First-principles data

Calculations on antisite P on the Ga sublattice (P_Ga) in GaP (defect charge +1, local symmetry Td) with HSE06 at r²SCAN's lattice (remark: the cell may be too small) yield an interatomic distance d_P–P from the defect P, averaged over 4 adjacent P atoms (single-k-point calculation, 64-site supercell) of 2.311 Å.
Calculations on a single Zr adatom at a close-packed step on the Cu(100) surface with PBEsol (remark: the adatom is metastable, as it's lower once it enters or rearranges the surface) yield a relative energy of the lower-edge step site (terrace = 0) of -0.903 eV.
Calculations on a Sb-on-N substitution (Sb_N) in AlN (charge +3, spin 3/2, about C3v symmetry, nucleus: Al with 4 N at 1.85 to 1.91 Å, 4.93 Å from the atom with the most spin, mean of 6 alike) with PBEsol on HSE06 geometries (remark: the ground state is unsure; the isotropic part lacks core polarization) yield an isotropic ²⁷Al HFCC of 2.71 MHz and a ²⁷Al dipolar hyperfine coupling b (A∥ = a_iso + 2b) of 0.75 MHz.
With r²SCAN with semicore states, we obtain for an O atom (bonded to 1 In and 3 Zn at 1.89 to 2.25 Å) in In-Ga-Zn oxide (amorphous, 2:1:1 metal atomic ratio) (quenched sample no. 8, free of defects) (remark: such values missed their lab check; a learned potential made the glass) a ¹⁷O C_Q of 1.42 MHz.
With HSE06, we obtain for the Ag-vacancy pair (Ag_Zn–V_Zn) in ZnO (charge +1, spin 1, about C1 symmetry, nucleus: O with 3 Zn at 2.02 to 2.03 Å, 3.65 Å from the atom with the most spin) (remark: the ground state is unsure) a ¹⁷O isotropic hyperfine coupling constant of -25.8 MHz, an anisotropic part b of the ¹⁷O hyperfine interaction (A∥ = a_iso + 2b) of -61.9 MHz, a CQ(¹⁷O) of -13.1 MHz, an EFG asymmetry (Vxx − Vyy)/Vzz of 0.02, a local spin population from Voronoi analysis of 0.845 electrons and a PAW-sphere s spin population of the atom of 0.013 electrons.
With ωB97X-D3(BJ), we obtain for the gas-phase formation of GeBrCl3 and HCl from GeCl4 and HBr by protonolysis a first reactant's reacting Ge–Cl bond length of 2.11 Å, a BO_Mayer(Ge–Cl) of the reacting bond in reactant 1 of 1.12, a Hirshfeld partial charge on the Ge atom of the first reactant of 0.42 e, a reacting H-Br bond distance in reactant 2 of 1.42 Å and a MBO(H–Br) for the reacting bond in the second reactant of 0.99.
With RPBE//r²SCAN+rVV10, we obtain for the etch step (*Ge)2(*GeH)Si(OH) + HF(g) + HF(g) → (*Ge)2SiF(OH) + *GeH2 + HF(g) (HF breaking the Si-Ge dimer bond, with a second HF as the proton's relay) on Si0.5Ge0.5(100), with OH on each dimer's Si and H on its Ge, on alternate sides of the row (at the Si that starts bonded to O at 1.66, Ge at 2.39, Ge at 2.39 and Ge at 2.46 Å, whose 2.46 Å bond breaks, 1.22 nm² cell) (remark: r2SCAN+rVV10 missed its lab check on barriers; a higher saddle may lie on the way; one random arrangement of the alloy) an E(TS) − E(adsorbed reactants) of 1.42 eV, a ΔE‡ measured from the separated reactants of 0.77 eV and an activation energy of the reverse reaction starting from the adsorbed products of 1.73 eV.
Calculations on gaseous Hf(OMe)4(SMe2) (name: (dimethyl sulfide)tetramethoxohafnium) with ωB97X-D3(BJ) yield a largest ∠O–Hf–S of 177 °.
With r2SCAN, we obtain for the Al-P pair (Al_Si–P_Si) in tetragonal ZrSiO4 (No. 141) (global-minimum configuration found for each charge state) (remark: the pair may not be bound; not checked against measurements) a (0/2-) transition level above the valence band of 4.99 eV, a d(ET − EV)/dp, 0/-2 level of 26 meV/GPa and a pressure coefficient of the energy separation from the (0/-2) level up to the CBM of 2 meV/GPa.
With r²SCAN+rVV10//rev-vdW-DF2, we obtain for the reaction Ti(N(CH3)2)4(g) + 1/3 Si3H8(g) → TiSi(s) + 4 CH3NCH2(g) + 10/3 H2(g) (remark: this method missed its lab check, putting depositions too far uphill) a reaction energy (electronic) of 5.39 eV, a free energy change of the reaction at 200 °C, 1 bar of each gas of 0.87 eV, a free energy change of the reaction at 300 °C, 1 bar of each gas of 0.08 eV and a free energy change of the reaction at 400 °C, 1 bar of each gas of -0.71 eV.
With DD-PBE0 on HSE06 geometries, we obtain for a Fe-on-Ge substitution (Fe_Ge) in rutile GeO2 (No. 136) (charge +1, spin 3/2, about D2h symmetry) a spin population summed over all Fe atoms of 2.86 electrons, a spin population summed over all Ge atoms of 0.03 electrons and a spin population summed over all O atoms of 0.11 electrons.
Calculations on H2 adsorbed on Rh(211) precovered with 2.2 acac per nm² (1.78 nm² cell, acac: acetylacetonate) with rev-vdW-DF2 (remark: it may split as it lands) yield a shortest H–Rh bond length between adsorbate and surface of 1.69 Å and an adsorbate H–H bond length of 0.91 Å.
Calculations on the band of the O-H stretch of weakly hydrogen-bonded OH bonded to Si (the lower in wavenumber of 2 such; one mode per cell) at the reacting site before the step Al-O-H* + HfCl4 → Al-O-HfCl3* + HCl (earlier: AlMe3 monomer binds at O-H and loses Me as CH4, then H2O replaces the grafted group's Me with OH, releasing CH4 (twice)) on hydroxylated (101) face of α-cristobalite SiO2 with 4.9 OH nm⁻² present as single silanols (supercell cross-section 1.6 nm²) with r²SCAN+rVV10 (remark: such values missed their lab check in r2SCAN+rVV10) yield a harmonic wavenumber of 3705 cm⁻¹ and a harmonic wavenumber with deuterium substituted for hydrogen of 2699 cm⁻¹.
With HISS + one-dimensional multiphonon theory with HSE06 coupling, we obtain for N on O's site next to a vacancy of O in bixbyite In2O3 (Ia-3) (net spin 1 μB at charge +2 and 0 μB at charge +1, in a metastable form at charge +2) (remark: one charge is never the lowest (negative U); the host also self-traps holes; the repulsion is overstated; such values missed their lab check badly, and real capture can be far faster) a direct multiphonon hole capture cross-section at 300 K, charge state +1 of 5.9e-20 cm².
With RPBE//rev-vdW-DF2, we obtain for the reaction Zr(CH3)2Cp2* → Zr(CH2)(CH3)Cp2* + H* on Al-terminated D023-ZrAl3(110) (remark: this method puts whole depositions too far uphill) a ΔE of reaction with adsorbates at infinite separation of -0.45 eV.
With LC-ωPBE, we obtain for a Si dangling bond (backed by two Si and one O) near the interface of HfSiO4 on Si(001) (0.7 Å into the Si from interface 1, the upper (001) face of Si against HfSiO4, total charge 0, reaction: among the atoms of Si• + HCl, a step that breaks O-Hf and O-H and forms Si-H and Si-Cl) (remark: one path at one site in one model; a more direct path may be much lower; not checked against measurements) a ΔETS vs. DB⁰ + HCl(g) of 1.57 eV.
With harmonic transition-state theory on optB88-vdW//rev-vdW-DF2, we obtain for CH3NH* → CH3N* + H* on Al/Cu-terminated η2-CuAl(001) (axes b < c < a) (remark: the same calculation in rev-vdW-DF2 missed its lab check on barriers) a log10(kf/s⁻¹) at 200 °C of 0.1, a log10(kf/s⁻¹) at 300 °C of 2.5, a log10(kf/s⁻¹) at 400 °C of 4.2 and a log10 of the reverse rate coefficient in s⁻¹ per surface site at 300 °C, for unit coverages of the reacting species of 5.4.
Calculations on the Sn-C pair (Sn_C–C_i) in cubic diamond (C) (charge -2, atom: Sn with 6 C at 1.91 to 2.46 Å, part of the defect) with PBEsol ΔSCF on r²SCAN geometries (remark: such values missed their lab check, which had only other elements; one k-point can split like atoms by about 0.3 eV) yield a Sn 3d core-level binding energy shift relative to substitutional Sn on the C site in charge state 0 of -2.45 eV.
With r²SCAN with half a core hole, we obtain for an O atom (neighbours Zn at 1.94 Å (which has 4 O), In at 2.04 Å (5 O), In at 2.05 Å (5 O); 3.08 Å from the defect) at an O vacancy (charge 0; the missing O was bonded to 2 In and 1 Zn; nearest metals Zn at 1.7 Å, In at 1.9 Å, In at 2.1 Å, In at 3.3 Å and Zn at 3.5 Å) in In-Ga-Zn oxide (amorphous, 2:1:3 metal atomic ratio) (broadened by 1 eV, energy scale aligned to the experimental peak of ZnO) (remark: such values missed their lab check; a learned potential made the glass; it may ionize in a larger cell) an O K-edge absorption threshold (taken at a cross-section of 0.25 Mb) of 530.71 eV, an E_centroid (O K-edge XAS, 528–548 eV) of 538.69 eV, an O K-edge XAS peak position (1st of 3 peaks) of 533.0 eV, a photon energy of O K-edge absorption peak 2 of 3 of 536.2 eV and an energy position of peak 3 of 3 in the O K-edge absorption spectrum of 539.5 eV.
With r²SCAN+rVV10, we obtain for the etch step (*N)2SiF2 + HF(g) + MeOH(g) → (*N)SiF3 + *NH + CH3OH(g) (HF breaking the Si-N back bond, with MeOH as the proton's relay; once the site has reacted with 1 HF; the site also has a dative bond to *NH2) on β-Si3N4(0001) surface with 6.0 NH2 groups and 6.0 NH groups per nm² (supercell cross-section 1.50 nm²) (remark: the product has a lower form) a highest occupied energy level of the slab relative to vacuum after the reaction step and removal of any gaseous product of -4.53 eV and a slab LUMO energy vs. vacuum after reaction, with any gas-phase product removed of -0.58 eV.
Calculations on a Pd-on-Zr substitution (Pd_Zr) in baddeleyite (ZrO2) (spin-polarized, total moment 1 μB at charge state -1 and 0 μB at charge state -2, not the lowest-energy structure but a metastable one at charge state -2) with r2SCAN (remark: a lower electronic state was found; the host also self-traps holes; such energies were too low in their lab check) yield a vertical PL energy, valence band hole captured by the defect at q = -2 of 1.76 eV and a vertical optical ionization energy, hole to the valence band, initial charge state -1 of 3.59 eV.
Calculations on Si3H8 adsorbed on Si-terminated TaSi2(10-12) precovered with 11.8 Si per nm² (1.53 nm² cell) with r²SCAN+rVV10//rev-vdW-DF2 (remark: the same calculation in rev-vdW-DF2 missed its lab check on clean surfaces; an adsorbed state may be short-lived; it may split as it lands; the clean surface was searched harder than the layer; it binds differently on the clean surface) yield an E_ads − E_ads(clean surface), positive if weaker of 0.61 eV.
Calculations on an O vacancy in amorphous In-Ta oxide (In:Ta = 5:1) (Fermi level at the conduction band minimum, against ½O2) with DD-PBE0 (remark: a learned potential made the glass; not checked against measurements; single trapped electrons weren't searched, and may be lower in hybrids; some of its traps are shallow in r2SCAN, and may ionise in a larger cell; at some sites another trap is over 1 eV lower) yield a site-to-site standard deviation of the formation energy in charge state 0 of 0.63 eV.
Calculations on a layer of atomically adsorbed F on the Al-terminated NiAl(100) face (10.6 fluorine atoms per square nanometer) with BEEF-vdW on rescaled rev-vdW-DF2 geometries (remark: the same calculation in rev-vdW-DF2 missed its lab check on pure metals; the clean slab may be magnetic; metastable, as a structure with a displaced host atom lies lower) yield a ⟨E_ads⟩ per F, reference HF(g) − ½ H2(g), negative if exothermic of -2.01 eV.
With r²SCAN-D4//rev-vdW-DF2, we obtain for the sublimation 1/2 Cd2(C12H28NP2Se2)2(Me)2(s) → CdC13H31NP2Se2(g) (C12H28NP2Se2 has SMILES CC(C)P(=[Se])(N=P([Se-])(C(C)C)C(C)C)C(C)C) (P-1 molecular crystal with 1 formula unit in the primitive unit cell) (remark: the same calculation in rev-vdW-DF2 missed its lab check on differences between like compounds) an electronic sublimation energy (no vibrational corrections) of 140.2 kJ/mol and a ΔH_subl at T = 298 K of 136.0 kJ/mol.
Calculations on a free-standing (0001) slab, 3.92 nm thick, of trigonal Ta2N (No. 164) (slab of 24 atomic planes cleaved to leave Ta 1.26 Å above the underlying N plane on each face, conduction along [1-100] at 300 K) with PBEsol + non-self-consistent spin-orbit coupling on rescaled r²SCAN geometries (remark: not checked against measurements) yield a ballistic conductance per unit width at E − EF = -0.2 eV of 29.4 G₀/nm, a ballistic conductance per unit width at E − EF = -0.1 eV of 25.0 G₀/nm, a ballistic conductance per unit width at E − EF = +0.1 eV of 27.5 G₀/nm and a ballistic conductance per unit width at E − EF = +0.2 eV of 27.7 G₀/nm.
Calculations on a C atom (bonded to 3 H and C; C-C 1.49 Å) of intact adsorbed acetylacetone (enol) on hydroxylated monoclinic HfO2(-111) slab carrying 2.3 terminal OH groups, 2.3 bridging OH groups and 2.3 H2O molecules per square nanometer of surface (areal coverage of 0.76 per square nanometer) with PBEsol ΔSCF on r²SCAN+rVV10 geometries (remark: its lab check passed, but had no case like this; at best metastable, as a reacted form is lower) yield an EB(C 1s) (adsorbate-free surface E_vac = 0, calibrated to one experimental line) of 290.29 eV.
With RPBE//rev-vdW-DF2, we obtain for the reaction Ir(cyclo[CCH2CH2CHCHCH2CH2CH])(MeCp)* → Ir(MeCp)* + cyclo[CCH2CH2CHCHCH2CH2CH]* on Ir(111) precovered with 3.7 N per nm² (cell cross-section 1.61 nm^2) (remark: an adsorbate's ring lies on the surface, and has nearly left its metal; DFT didn't follow the whole path) an Ea from the adsorbed reactant of 1.80 eV.
With r²SCAN with a full core hole, we obtain for an O atom (neighbours Zn at 1.97 Å (which has 4 O), In at 2.12 Å (6 O), In at 2.21 Å (6 O), In at 2.29 Å (3 O); 3.16 Å from the defect) at an O vacancy (charge 0; the missing O was bonded to 3 In; nearest metals In at 1.6 Å, In at 1.9 Å, In at 2.1 Å, In at 3.6 Å and In at 3.6 Å) in a-In-Zn-O (cation ratio In:Zn = 5:1) (remark: such values missed their lab check; a learned potential made the glass) an O K-edge NEXAFS onset shift referenced to the same atom without the defect of -0.26 eV and an O K-edge XAS centroid shift vs. the same atom in the defect-free structure of -0.09 eV.
With PBE0-D3(BJ)//ωB97X-D3(BJ), we obtain for the reactant complex of the gas-phase ligand exchange HfH3(CH3O) + BH3 → HfH4 + BH2OCH3 (singlet) (remark: not checked against measurements) a ΔH_298 with respect to the isolated reactants of -249.9 kJ/mol.
With r²SCAN+rVV10, we obtain for Si2H6 adsorbed on OH/H2O-terminated GaN(0001), 3 OH and 1 H2O per 4 top Ga atoms (coverage 0.95 × 10¹⁴ cm⁻², molecular state) (remark: the slab has an unscreened polarization field; the surface is metastable, as it has a lower form) a shortest nonbonded Si···O distance between adsorbate Si and surface O of 3.22 Å, a largest-magnitude change in Si-Si bond length on adsorption (signed) of 0.010 Å and a largest-magnitude change in Si-H bond length on adsorption (signed) of 0.003 Å.
With HSE06, we obtain for a Ge dangling bond (backed by two Si and one Ge) with N in place of the Ge near the interface of SiO2 on relaxed Si0.25Ge0.75(001) (1.4 Å into the Si0.25Ge0.75 from interface 1) (remark: one site in one model; shallow levels aren't counted) a charge state stable throughout the band gap of Si0.25Ge0.75 of 0.00 e.